Computed values

Task: estimate the r²SCAN molecular dynamics result for one impact of a neutral 5 eV F atom on clean (100) surface of TiN (incident along the normal, aimed at a point 0.1 Å from the highest Ti atom, on a line that passes 0.10 Å from Ti 0.2 Å below the top and 0.10 Å from N 2.2 Å below the top, slab at 0 K) (remark: the total energy wasn't well conserved; one trajectory, not a mean).
Answer: maximum Ti recoil energy in the slab 4.68 eV and maximum N recoil energy in the slab 0.56 eV